divanadium pentoxide (V2O5) in Cc, H(i)× defect, 28-atom cell, V-rich | DFT-HSE06 (remark: doubtful: it includes the strain energy of another functional's geometry) | E_f -0.84 eV
Ca3LaNi8 in R3m, neutral Ca vacancy (next to 3 Ca, 1 La and 12 Ni), 36-atom cell, from the pure elements | PET-OMat-S (machine-learned potential) | E_f 0.83 eV
Nb2Mn3Ge in R-3m, Vac(Mn)× defect, 24-atom cell, from the pure elements | revTPSS (remark: doubtful: it includes the strain energy of another functional's geometry) | E_f 2.83 eV
Ta2WCN2 in P1, neutral W vacancy, 36-atom cell, from the pure elements | PET-MAD-S 1.6 (machine-learned potential) | E_f 2.61 eV
NiPS in Pca2_1, Vac(S)× defect, 24-atom cell, from the pure elements | DFT-PBEsol | E_f 1.96 eV
Mg2Pd3Cu3 in Pmmm, Cu(Mg)× defect, 32-atom cell, from the pure elements | DFT-HSE06 (remark: doubtful: it includes the strain energy of another functional's geometry) | E_f 1.22 eV
In5GaP5As in Pmm2, P(i)× defect, 24-atom cell, from the pure elements | DFT-PBEsol (remark: doubtful) | E_f 2.48 eV
InGa3AlN5 in R3m, neutral Ga vacancy (site 1 of 3), 40-atom cell, from the pure elements | DFT-HSE06 (remark: doubtful: it includes the strain energy of another functional's geometry) | E_f 7.18 eV
Au3Ag5In4 in P3m1, neutral In-on-Ag antisite (next to 12 Ag), 48-atom cell, from the pure elements | DFT-HSE06 (remark: doubtful: it includes the strain energy of another functional's geometry) | E_f -0.39 eV
Hf2NbPd9 in P4/mmm, Nb(Pd)× defect (site 2 of 4), 24-atom cell, from the pure elements | r2SCAN+SOC | E_f 1.96 eV
zinc monoselenide (ZnSe) in R3m, Vac(Se)× defect (site 4 of 4), 32-atom cell, Se-rich | PET-OMat-S (machine-learned potential) | E_f 3.35 eV
SnSi2 in P2/m, Vac(Si)× defect (site 4 of 4), 24-atom cell, Si-rich | DFT-r2SCAN (remark: doubtful) | E_f 1.54 eV